DFT results

DFT-r2SCAN run on NpC in R-3m finished: calculated VBM–CBM gap = 0.00 eV
DFT-HSE06 run on BMnO3 in R-3, No. 148 finished: calculated VBM–CBM gap = 1.74 eV
DFT-HSE06 run on AgCl6Cs2V in C2/m, No. 12 finished: calculated VBM–CBM gap = 2.52 eV
DFT-HSE06 run on strontium chlorapatite (ClO12P3Sr5) finished: calculated VBM–CBM gap = 6.92 eV
DFT-HSE06 run on F9Rb3Sc2 in R-3c, No. 167 finished: calculated VBM–CBM gap = 9.13 eV
DFT-r2SCAN run on Ba5InPt2 in Immm, No. 71 finished: calculated VBM–CBM gap = 0.00 eV
DFT-HSE06 run on Ba6Na2O15Si4 in P21/c, No. 14 finished: calculated VBM–CBM gap = 5.92 eV
DFT-HSE06 run on BaO5SnSr2 in Immm, No. 71 finished: calculated VBM–CBM gap = 4.32 eV
DFT-HSE06 run on BiS6Sb3 in P21/m, No. 11 finished: calculated VBM–CBM gap = 1.40 eV
r²SCAN+rVV10 run on AsAu2BaSe4 in I222, No. 23 finished: calculated VBM–CBM gap = 0.00 eV
DFT-HSE06 run on Au4BaCa in P6/mmm, No. 191 finished: calculated VBM–CBM gap = 0.00 eV
DFT-HSE06 run on AgS3SnY in P21/m, No. 11 finished: calculated VBM–CBM gap = 1.88 eV
r²SCAN+rVV10 run on C22H10Cl4N2 in P-1, No. 2 finished: calculated VBM–CBM gap = 1.47 eV
DFT-HSE06 run on HgIr2S4 in Fd-3m, No. 227 finished: calculated VBM–CBM gap = 1.87 eV
DFT-HSE06 run on Bi2InK3S6 in C2/m, No. 12 finished: calculated VBM–CBM gap = 2.48 eV
DFT-HSE06 run on C12H12B2F4N4O in P21, No. 4 finished: calculated VBM–CBM gap = 2.87 eV